diamond cubic Si [Fd-3m], C-Au pair (C_{i}–Au_{Si}), charge 0, spin 3/2, about Cs symmetry, nucleus: Si with 4 Si at 2.32 to 2.36 Å, 3.39 Å from the atom with the most spin, mean of 2 alike
functional: PBEsol on HSE06 geometries
remark: a state with opposed spins is lower; the ground state is unsure; not a gapped ground state in this method; the isotropic part lacks core polarization
²⁹Si a_iso: -12.7 MHz
²⁹Si dipolar hyperfine coupling T (A∥ = a_iso + 2T): -2.81 MHz